VPt2Se4Te2 in #164 (external pressure of 2 GPa) was studied in MS2, where its net magnetic moment μ equals 0.18 μ_B/atom.
Fe5ZnO8 in #216 was studied in PBE, where its net magnetic moment μ equals 1.00 μ_B/atom. When Zn0.5Fe2.5O4 (alloy, spinel, Fd-3m) is measured, the saturation moment per atom is 0.829 μB.